First-principles data

BEEF-vdW on rescaled rev-vdW-DF2 geometries gives outward diffusion of P at the TiN(100) surface (1.4 P atoms/nm², from its most stable site 2.15 to 4.3 Å deep to that on the surface) (remark: not checked against measurements; metastable, as a structure with a displaced host atom lies over 1 eV lower; the saddle leads to a state with a displaced host atom; not the effective barrier, as the route passes a lower minimum that would trap the atom) an energy of the saddle point relative to the starting site, without zero-point energy of 0.49 eV.

r2SCAN+rVV10 on rescaled rev-vdW-DF2 geometries predicts that inward diffusion of F at the Al-terminated (110) surface of the γ phase of TiAl (indices of the four-atom cell, the most weakly bound atom of an adsorbed layer of 10.2 F atoms/nm² (7 per cell), with the others left on the surface, from its most stable site up to 2.15 Å deep to that 2.15 to 5 Å deep) (remark: not checked against measurements; the slab may have a lower magnetic state; metastable, as a structure with another adatom moved lies lower; a whole plane shifted sideways, so it may depend on the slab's size; not the effective barrier, as the route passes a lower minimum that would trap the atom) has an energy of the saddle point relative to the starting site, without zero-point energy of 0.61 eV.

BEEF-vdW on rescaled rev-vdW-DF2 geometries predicts that inward migration of atomic nitrogen at the (10-10) surface of ruthenium (the most weakly bound atom of an adsorbed layer of 10.1 N atoms/nm² (7 per cell), with the others left on the surface, from its most stable site up to 2.15 Å deep to that 2.15 to 4.3 Å deep) (remark: not checked against measurements; metastable, as a structure with another adatom moved lies lower; the saddle leads to a state with another adatom moved; not the effective barrier, as the route passes a lower minimum that would trap the atom) has an energy of the saddle point relative to the starting site, without zero-point energy of 1.98 eV.

r2SCAN+rVV10 on rescaled rev-vdW-DF2 geometries predicts that inward migration of atomic oxygen at the (111) surface of palladium (1.7 O atoms/nm², from its most stable site up to 2.15 Å deep to that 2.15 to 4.3 Å deep) (remark: not checked against measurements; not the effective barrier, as the route passes a lower minimum that would trap the atom) has an energy of the saddle point relative to the starting site, without zero-point energy of 1.11 eV.

r2SCAN+rVV10 on rescaled rev-vdW-DF2 geometries gives out-diffusion of Cl at the hexagonal MoSi2(10-11) surface terminated by Si (1.4 Cl atoms/nm², from its most stable site up to 2.15 Å deep to that on the surface) (remark: not checked against measurements; metastable, as a structure with a displaced host atom lies over 1 eV lower; a lower route may have been missed; the saddle leads to a state with a displaced host atom; not the effective barrier, as the route passes a lower minimum that would trap the atom) an energy of the saddle point relative to the starting site, without zero-point energy of 0.18 eV.

rev-vdW-DF2 predicts that outward diffusion of O at the Co/Si-terminated CoSi2(110) surface (the most weakly bound atom of an adsorbed layer of 4.9 O atoms/nm² (4 per cell), with the others left on the surface, from its most stable site 2.15 to 4.3 Å deep to that up to 2.15 Å deep) (remark: not checked against measurements; not the effective barrier, as the route passes a lower minimum that would trap the atom) has an energy of the saddle point relative to the starting site, without zero-point energy of 0.54 eV.

rev-vdW-DF2 predicts that outward N diffusion at RuAl(100) (Al-terminated) (the most weakly bound atom of an adsorbed layer of 9.8 N atoms/nm² (7 per cell), with the others left on the surface, from its most stable site 2.15 to 4.3 Å deep to that up to 2.15 Å deep) (remark: not checked against measurements; the saddle leads to a state with another adatom moved; not the effective barrier, as the route passes a lower minimum that would trap the atom) has an energy of the saddle point relative to the starting site, without zero-point energy of 1.71 eV.

RPBE on rescaled rev-vdW-DF2 geometries predicts that outward S diffusion at Al3Ta(110) (Al-terminated) (1.4 S atoms/nm², from its most stable site 2.15 to 5 Å deep to that on the surface) (remark: not checked against measurements; metastable, as a structure with a displaced host atom lies over 1 eV lower; the saddle leads to a state with a displaced host atom; not the effective barrier, as the route passes a lower minimum that would trap the atom) has an energy of the saddle point relative to the starting site, without zero-point energy of 0.68 eV.

rev-vdW-DF2 gives Si out-diffusion at the Ta(110) surface (1.6 Si atoms/nm², from its most stable site 2.15 to 4.3 Å deep to that on the surface) (remark: not checked against measurements; metastable, as a structure with a displaced host atom lies over 1 eV lower; the saddle leads to a state with a displaced host atom; not the effective barrier, as the route passes a lower minimum that would trap the atom) an energy of the saddle point relative to the starting site, without zero-point energy of 1.19 eV.

rev-vdW-DF2 predicts that outward diffusion of P at the Al/Sc-terminated Al3Sc(111) surface (1.1 P atoms/nm², from its most stable site 2.15 to 4.3 Å deep to that up to 2.15 Å deep) (remark: not checked against measurements; a host atom moved far off its site; metastable, as a structure with a displaced host atom lies over 1 eV lower; the saddle leads to a state with a displaced host atom; not the effective barrier, as the route passes a lower minimum that would trap the atom) has an energy of the saddle point relative to the starting site, without zero-point energy of 0.28 eV.

BEEF-vdW on rescaled rev-vdW-DF2 geometries gives outward P diffusion at NbSi2(10-12) (Si-terminated) (1.0 P atoms/nm², from its most stable site 2.15 to 4.3 Å deep to that up to 2.15 Å deep) (remark: not checked against measurements; metastable, as a structure with a displaced host atom lies over 1 eV lower; the saddle leads to a state with a displaced host atom; not the effective barrier, as the route passes a lower minimum that would trap the atom) an energy of the saddle point relative to the starting site, without zero-point energy of 0.04 eV.

BEEF-vdW on rescaled rev-vdW-DF2 geometries predicts that outward migration of O at the C54-phase TiSi2(131) surface with mixed Si/Ti termination (axes a < b < c, 1.4 O atoms/nm², from its most stable site 2.15 to 4.3 Å deep to that up to 2.15 Å deep) (remark: not checked against measurements; a lower route may have been missed; not the effective barrier, as the route passes a lower minimum that would trap the atom) has an energy of the saddle point relative to the starting site, without zero-point energy of 0.37 eV.

RPBE on rescaled rev-vdW-DF2 geometries predicts that H out-diffusion at the N-terminated ε-TaN(10-11) surface (1.2 H atoms/nm², from its most stable site 2.15 to 4.3 Å deep to that up to 2.15 Å deep) (remark: not checked against measurements; the saddle leads to a state with a displaced host atom; not the effective barrier, as the route passes a lower minimum that would trap the atom) has an energy of the saddle point relative to the starting site, without zero-point energy of 0.91 eV.

rev-vdW-DF2 gives nitrogen ingress at the Co/Si-terminated (100) face of CoSi (the most weakly bound atom of an adsorbed layer of 10.3 N atoms/nm² (8 per cell), with the others left on the surface, from its most stable site on the surface to that up to 2.15 Å deep) (remark: not checked against measurements; metastable, as a structure with another adatom moved lies over 1 eV lower; a whole plane shifted sideways, so it may depend on the slab's size; the saddle leads to a state with a displaced host atom; not the effective barrier, as the route passes a lower minimum that would trap the atom) an energy of the saddle point relative to the starting site, without zero-point energy of 0.26 eV.